Simulation summary

trigonal Ba3ZrSn2O9 (barium zirconium tin oxide) (space group P-3m1, trigonal), (01-11) surface plane, Ba3O3 termination above ZrSn2O6, from the bulk band edges / DFT-r2SCAN / IP 4.05 eV
hexagonal ScMnGe (scandium manganese germanide) (space group P-62m, hexagonal), dilute Ga impurity / DFT-r2SCAN (remark: it replaces Ge) / enthalpy of dissolution per solute atom at saturation -0.26 eV / solute-induced volume change 1.7 Å³ per solute atom